HSE06 on r2SCAN geometries gives a Ga atom (bonded to 4 O at 1.86 to 1.90 Å) (the lower in coupling of 2 such) in amorphous Ga2O3 (defect-free, quenched sample 3) (remark: such values missed their lab check; a learned potential made the glass; the sign means little, as η is near 1) a quadrupole coupling C_Q of ⁷¹Ga of -17.5 MHz.

r²SCAN predicts that a Ga atom (bonded to 5 O; 3.55 Å from the defect) at interstitial H (charge -1; as a hydroxyl; nearest metals Zn at 2.3 Å, Zn at 2.6 Å, Zn at 2.6 Å, In at 2.7 Å and Zn at 2.9 Å) in amorphous InGaZnO₄ generated with a cooling rate of 3 K/ps (remark: such values missed their lab check; a learned potential made the glass; metals trap two of the electrons, and in HSE06 such forms are almost never as stable as charge +1; includes a lasting rearrangement of the glass) has a quadrupole coupling C_Q of ⁷¹Ga of -12.6 MHz and a field-gradient asymmetry η of 0.81.

LAK on r2SCAN geometries gives a Ga atom (bonded to 4 O; 3.47 Å from the defect) at an O vacancy (charge 0; the missing O was bonded to 3 Ga; nearest metals Ga at 1.4 Å, Ga at 1.7 Å, Ga at 2.1 Å, Ga at 3.5 Å and Ga at 3.5 Å) in amorphous oxide with a metal composition of In:Ga:Zn = 1:3:2 (remark: such values missed their lab check; a learned potential made the glass) a quadrupole coupling C_Q of ⁷¹Ga of -7.6 MHz.

r2SCAN with semicore states gives a Ga atom (bonded to 4 O at 1.85 to 1.89 Å) in amorphous oxide with a metal composition of In:Ga:Zn = 2:2:1 (defect-free, quenched sample 7) (remark: such values missed their lab check; a learned potential made the glass) a quadrupole coupling C_Q of ⁷¹Ga of 27.9 MHz.

LAK on r2SCAN geometries gives a Ga atom (bonded to 4 O; 2.35 Å from the defect) at interstitial H (charge +1; as a hydroxyl; nearest metals Zn at 2.2 Å, Ga at 2.4 Å, Zn at 2.4 Å, In at 2.6 Å and In at 2.8 Å) in amorphous oxide with a metal composition of In:Ga:Zn = 2:1:1 (remark: such values missed their lab check; a learned potential made the glass) a quadrupole coupling C_Q of ⁷¹Ga of 16.7 MHz.

HSE06 on r2SCAN geometries predicts that a Ga atom (bonded to 5 O; to 4 O without the defect; 3.49 Å from the defect) at interstitial H (charge -1; as H on metal; nearest metals In at 1.7 Å, In at 2.0 Å, Ga at 3.2 Å, Ga at 3.5 Å and In at 3.5 Å) in amorphous In-Ga oxide (In:Ga = 1:1) (remark: such values missed their lab check; a learned potential made the glass; usually not the lowest form at this charge; includes a lasting rearrangement of the glass) has a quadrupole coupling C_Q of ⁷¹Ga of -9.5 MHz.

r²SCAN predicts that a Ga atom (bonded to 5 O; to 6 O without the defect; 2.36 Å from the defect) at interstitial H (charge -1; as a hydroxyl; nearest metals Ga at 2.4 Å, Ga at 2.5 Å, Ga at 2.9 Å, In at 3.1 Å and Ga at 3.3 Å) in amorphous oxide with a metal composition of In:Ga:Zn = 1:4:1 (remark: such values missed their lab check; a learned potential made the glass; metals trap two of the electrons, and in HSE06 such forms are almost never as stable as charge +1) has a quadrupole coupling C_Q of ⁷¹Ga of 22.6 MHz and a field-gradient asymmetry η of 0.26.